Calculated properties

bare Ru(0001), surface Ru atom (bonded to H and 9 Ru; level with the adsorbate-free surface's top heavy atom; one of 2 alike) beside reacted PhSH (split into C6H5S (on Ru) and H (on Ru)), coverage 0.99 per nm²; RPBE ΔSCF on r2SCAN+rVV10 geometries (remark: its lab check passed, but had no case like this; other products may be lower); BE(Ru 3d5/2) relative to the Fermi edge with single-line experimental calibration: 279.60 eV; Ru 3d5/2 BE shift from the substrate signal: -0.40 eV